| compound | symmetry | case | theory | median of the energy distribution of optical transitions [eV] |
|---|---|---|---|---|
| Ag4Si2TeSSe4 | Pmc21 | 2 + 2 superlattice | HSE06 | 5.704 |
| Cd4SeTe3 | R3m | - | PBEsol | 3.913 |
| SnGeSe4 | P2221 | 4 + 4 superlattice | r2SCAN+D3(BJ) | 4.960 |
| monoclinic PbSeS | No. 10 | 1 + 1 superlattice | HLE16 | 4.466 |
| rutile (titanium(IV) oxide) | - | - | HSE06+BSE | 5.510 |
| BaCdBiH | P4/nmm | - | r2SCAN+D4 | 2.996 |
| orthorhombic Mg3ZnSe2S2 | No. 35 | 1 + 1 superlattice | WC | 6.051 |